LaGaTeO6 (space group P312) was studied in HSE06, where its formation enthalpy equals -2.1 eV atom⁻¹.

Nb2VO6 (space group P4_2/mnm) was studied in r2SCAN+rVV10, where its formation enthalpy equals -2.9 eV atom⁻¹.

Within r2SCAN+rVV10, RbAsF6 (space group Fm-3m) is found to have a formation enthalpy of -2.6 eV atom⁻¹.

Rb2Li3AlS4 (space group C222) was studied in PBE, where its formation enthalpy equals -1.4 eV atom⁻¹.

Within r²SCAN, RbK2AlF6 (space group Fm-3m) is found to have a formation enthalpy of -3.4 eV atom⁻¹.

Within r²SCAN, CaS2O6 (space group R-3m) is found to have a formation enthalpy of -1.9 eV atom⁻¹.

LiRhO2 (space group Cmc2_1) (without spin polarization) was studied in r2SCAN+U+rVV10, where its formation enthalpy equals -1.5 eV atom⁻¹.

Gd2PdSe4 (space group I-42d) was studied in r²SCAN, where its formation enthalpy equals -1.5 eV atom⁻¹.

Pr2O2Se (space group P-3m1) (no spin) was studied in PBE, where its formation enthalpy equals -2.9 eV atom⁻¹.

Mg3TeO6 (space group R3) was studied in r²SCAN, where its formation enthalpy equals -2.3 eV atom⁻¹.

Within r²SCAN, Cs2CoMn2S4 (space group C222) is found to have a formation enthalpy of -1.2 eV atom⁻¹.

Within r²SCAN, ThV2O6 (space group Cmmm) is found to have a formation enthalpy of -3.1 eV atom⁻¹.

NaPb2CoO6 (space group P6_3/mcm) was studied in r²SCAN, where its formation enthalpy equals -1.2 eV atom⁻¹.

Ag3AuP6 (space group P-1) was studied in r²SCAN, where its formation enthalpy equals -0.1 eV atom⁻¹.

Os9Cu (space group P-3m1) was studied in PBE, where its formation enthalpy equals 0.0 eV atom⁻¹.

Within r²SCAN, Pb2FeCl2F4 (space group I4/mmm) is found to have a formation enthalpy of -2.1 eV atom⁻¹.